TiMoC (space group P3m1) / SevenNet-0 (machine-learned potential) / V/N 13 A^3/atom
C15 TaV₂, Mo atom occupying a Ta lattice site, 1 in 8 / DFT-r2SCAN / a-axis lattice constant 7.093 Å / average nearest-neighbor distance at the 16-coordinate dopant site 2.967 Å / volumetric strain based on volume per atom -0.673 %